[PBEsol] beta-tungsten monoboride (No. 63), B-site C, substituted fraction x = 1/14: average DOS within approximately ±0.4 eV of the Fermi level = 0.395 states/eV per atom
[r2SCAN] Ti3Pd7(100) surface (No. 12), 6.9 Å thick: average nearest-neighbour interatomic distance = 2.576 Å, geometric slab thickness excluding atomic radii = 5.239 Å, shortest interatomic distance = 2.501 Å
[PBEsol] TaNb2Mo3 (No. 38): enthalpy of formation = -0.10 eV per atom
[r2SCAN] RhPd2In6 (No. 164): enthalpy of formation = -0.45 eV per atom
[SG4] Sc3Pd12Sb (No. 123): average DOS within approximately ±0.4 eV of the Fermi level = 0.564 states/eV per atom
[r2SCAN] LaYAgCu (No. 99): average DOS within approximately ±0.2 eV of the Fermi level = 0.784 states/eV per atom
[r2SCAN] Y4RuCu3(110) surface (No. 123), 12.0 Å thick: surface energy σ = 1.28 J m⁻²
[LDA] MoNi5(10-10) surface (No. 189), 15.1 Å thick: average DOS within approximately ±0.2 eV of the Fermi level = 1.182 states/eV per atom
[HISS] LaPdIn4(110) surface (No. 63), 8.8 Å thick: workfunction = 3.65 eV
[BEEF-vdW] LaYNi2Ge4 (No. 5), Ge-site As (site 1 of 4), substituted fraction x = 1/16: average DOS within approximately ±0.4 eV of the Fermi level = 0.438 states/eV per atom
[HSE06] KCa2BiO5 (No. 71): calculated band gap = 2.99 eV
[vdW-DF-cx] rock salt indium monoarsenide(110) surface (No. 225), 4.0 Å thick: workfunction = 4.75 eV; vs measured: InAs (F-43m): work function = 4.9 eV (single crystal, (110) face, cleaved facet)
[WC] MgNi2In4 (R-3m), (11-20) surface, 10.7 Å film: calculated band gap = 0.00 eV
[PET-OMat-S (machine-learned potential)] CaNi4Si2 (No. 140) (remark: without LO-TO splitting): ω_max(Γ) = 405 cm⁻¹
[r2SCAN] Zr2TiCN2 (No. 156), Zr-site Sn (next to 3 C and 3 N), substituted fraction x = 1/8: cell parameter a = 3.201 Å, c-axis length = 7.845 Å, average of the 6 shortest interatomic distances from the doping site = 2.312 Å, relative change in volume per atom = 0.405 %
[LDA] SrCa3Ge2S8 (No. 5): reciprocal of the direction-averaged inverse hole effective mass = 0.843 m₀
[PBEsol] SrY4Rh5 (No. 123): G_H = 32.63 GPa, Hill-averaged Young's modulus = 88.44 GPa, stiffness matrix element C11 = 138.2 GPa, stiffness matrix element C12 = 84.88 GPa, stiffness matrix element C13 = 81.57 GPa, stiffness matrix element C33 = 142.6 GPa
[r2SCAN] AgPd2AuO4 (No. 10), neutral Ag antisite on the Pd site (6-fold site), 24-atom supercell, referenced to the pure elements: E_form = 1.69 eV
[PBEsol] ordered Hg0.5Zn0.5S (No. 8): S-wave velocity of the polycrystalline material = 1.948 km/s, Debye temperature from elastic constants = 232.5 K
[PBEsol] TaNb4Se2S2 (No. 12): K_0 = 137 GPa
[LDA] CsHg (No. 2) (remark: doubtful: it includes the strain energy of another functional's geometry): enthalpy of formation = -0.23 eV per atom
[LDA] Sc2N(001) surface (No. 141), 7.1 Å thick: workfunction = 2.42 eV
[LDA] Cs2BiF6(111) surface (No. 225), 16.1 Å thick (remark: doubtful: the average over energy may be far from the value at the Fermi level itself, and can even change the other way): average DOS within approximately ±0.2 eV of the Fermi level = 0.543 states/eV per atom
[r2SCAN+rVV10] Cs2LiMnO4 (No. 36), Mn-site Fe, substituted fraction x = 1/4: net spin magnetization integrated over the cell = 9 μB, maximum local spin moment = 2.161 μB